First-principles data

LaAgGa2 (R-3m)
functional: vdW-DF2
density of states within about 0.2 eV of the Fermi level: 0.547 states/eV per atom
mean Fermi velocity: 4.647 10⁵ m/s
Drude plasma energy (mean over directions): 3.818 eV
Drude plasma energy (in the basal plane): 3.899 eV
Drude plasma energy (along c): 3.652 eV
resistivity times mean free path, ρλ (mean over directions): 17.70 10⁻¹⁶ Ω m²

LiMoCl6 (R-3)
functional: DFT-PBEsol
volume: 22.1 Å³ per atom

ordered In0.6Ga0.2Al0.2P (R3m)
functional: DFT (r2SCAN)
formation energy: -0.44 eV per atom

TaTiCN (R3m)
functional: DFT-PBEsol
density of states within about 0.2 eV of the Fermi level: 0.327 states/eV per atom
mean Fermi velocity: 6.841 10⁵ m/s
Drude plasma energy (mean over directions): 6.842 eV
Drude plasma energy (in the basal plane): 7.454 eV
Drude plasma energy (along c): 5.415 eV
resistivity times mean free path, ρλ (mean over directions): 8.207 10⁻¹⁶ Ω m²

BaAu2P4 (I4/mmm)
functional: MACE-MPA-0 (machine-learned potential)
lowest optical phonon at the zone centre (negative if imaginary): 41.96 cm⁻¹

Zr2PtS4Se2 (C2/m)
functional: rVV10
volume: 23.0 Å³ per atom

TiTaW4 (Cmmm)
functional: RPA@r²SCAN
formation energy: -0.07 eV per atom

Bi2TlO4F (C2/m)
functional: BEEF-vdW
volume: 15.5 Å³ per atom

Be3Zn3TeSe5 (Cm)
functional: DFT-PBEsol
remark: doubtful: it relaxed to a cell whose proportions differ from the given one's by over 8%
longitudinal speed of sound in a polycrystal: 4.754 km/s
transverse speed of sound in a polycrystal: 2.647 km/s
elastic Debye temperature: 320.8 K

Sr2HfS4 (I4/mmm), on the lattice of Ba2HfS4
functional: PBE0
calculated band gap: 2.22 eV

RbRhTe2 (R-3m)
functional: LAK
formation energy: -0.72 eV per atom

Be3MgSeTe3 (R3m), -1.6% strain applied along the [0001] axis
functional: hybrid DFT (HSE06)
lattice constant a: 4.027 Å
lattice constant c: 39.73 Å
density: 4.581 g/cm³
mean distance to the nearest neighbour: 2.390 Å
shortest distance from Mg to its first shell of neighbours: 2.657 Å
longest distance from Mg to its first shell of neighbours: 2.753 Å

RuGa2 (Fddd), +2% biaxial strain in the (100) plane
functional: DFT-PBEsol
lowest optical phonon at the zone centre (negative if imaginary): 85.00 cm⁻¹

Pd3Cu5 (Cmmm), +0.8% strain applied along the [001] axis
functional: SevenNet-0 (machine-learned potential)
remark: without LO-TO splitting
highest zone-center phonon frequency: 218 cm⁻¹

AgCd2AlTe4 (I-42m), at a pressure of 3 GPa
functional: DFT-PBEsol
volume: 30.2 Å³ per atom

AgCuZnSiS4 (I-4)
functional: hybrid DFT (HSE06)
formation energy: -0.64 eV per atom

CaMgAsCl (R-3m)
functional: rVV10
volume: 24.7 Å³ per atom

ordered PbZr0.5Hf0.5O3 (R3m)
functional: SevenNet-0 (machine-learned potential)
lowest optical phonon at the zone centre (negative if imaginary): -74.23 cm⁻¹

ordered Mg0.25Hg0.25Zn0.5Te (P3m1), ε_biax = -3% in the (0001) plane
functional: DFT (r2SCAN)
remark: without LO-TO splitting
highest zone-center phonon frequency: 289 cm⁻¹

Mg3Sn2Se5 (R-3m)
functional: MACE-MPA-0 (machine-learned potential)
volume: 23.9 Å³ per atom

YZrCu (P4/nmm)
functional: MACE-MPA-0 (machine-learned potential)
shear modulus (Hill average): 19.27 GPa
Young's modulus (Hill average): 53.06 GPa
elastic constant C11: 82.99 GPa
elastic constant C12: 66.81 GPa
elastic constant C13: 65.29 GPa
elastic constant C33: 86.43 GPa

CrWPt8Pd2 (Fmmm)
functional: DFT-PBEsol
energy of mixing from WPt4Pd and CrPt4Pd in the Pmmm structure: -6.324 meV/atom
Poisson's ratio (Hill average): 0.328
longitudinal speed of sound in a polycrystal: 4.639 km/s
transverse speed of sound in a polycrystal: 2.347 km/s
elastic Debye temperature: 319.9 K

Mg4NiRh (Cmmm), ε_biax = -3% in the (010) plane
functional: DFT (LDA)
volume: 15.5 Å³ per atom

Cd3AsBr3 (Pm)
functional: DFT-PBEsol
bulk modulus: 15 GPa